{"compound": "LaAu2AgAl2", "space_group": "P-3m1, #164", "system": "neutral carbon interstitial, supercell of 24 atoms", "method": "r2SCAN meta-GGA", "max. displacement of host atoms [angstrom]": 0.324}